compound & system & method & remark & ΔE vs. the same capacitor with a polar film [meV per formula unit] & ΔE$_{interfaces}$+field relative to the polar capacitor [J m-2] \\
\hline
short-circuited Pt(110)/Hf$_{0.5}$Zr$_{0.5}$O$_2$(001)/Pt(110) capacitor with a monoclinic (P21/c) film & 8 cation planes thick, ordered alloy, clamped to the polar phase's lattice, twofold axis a along the polar phase's long axis, fcc Pt strained to fit the film, abrupt single-domain model & LDA on r2SCAN+rVV10 geometries & not checked against measurements; the electrode is strained by up to 5.7%; an electrode reconstructed; an electrode reconstructed in the reference capacitor & -26 & 0.14 \\